Calculated properties

Formula  Space group  System  Functional  Surface energy σ [J/m^2]  lab value
β-Sn(100) slab  -  film 14.8 angstroms in thickness  PBE  0.40  Sn (I41/amd): mean surface energy 0.685 J/m² (in Sn vapour, wire stretching)
TaW3  R-3m  (0001) surface, 3.7 Å film  EAM (force field)  3.06  -